clean Cu(111) surface, MoO2Cl2 adsorbed on a full inhibitor layer of acetylacetone (enol) (bound by Hacac → C5H7O2* + ½ H2; 2.7 per nm²), less one molecule per cell,, supercell area of 1.48 nm² by r²SCAN+rVV10 -> minimum interatomic distance between O of the adsorbed molecule and Cu of the substrate surface 2.03 Å, minimum interatomic distance between Cl of the adsorbed molecule and Cu of the substrate surface 2.35 Å, minimum interatomic distance between Mo of the adsorbed molecule and Cu of the substrate surface 2.59 Å, h(Mo) of the precursor above the uppermost heavy atom of the unperturbed layer -1.2 Å, Q_Bader(adsorbate) -0.99 e